silver subfluoride (Ag2F) in P-3m1, C substituting for F, 11.1% C by DFT (LDA) => electronic DOS in a window of about ±0.4 eV centered on the Fermi energy 0.237 states/eV per atom